formula; system; theory; remark; total energy relative to the AbBcA BaCcB stacking [meV per unit cell]
a bilayer of α-In2Se3 (fourfold side up) on α-In2Se3 (fourfold side down) midway between AbBcA BaCcB and AbBcA CbAaC stacking; at -1% biaxial strain, sites lettered from the bottom, anions in capitals; HSE06-D3(BJ) on r2SCAN+rVV10 geometries; "not checked against measurements; a layer's own planes slip at some shifts, so it may keep its form only by symmetry; sensitive to the layer spacing, which this method didn't relax"; 31.94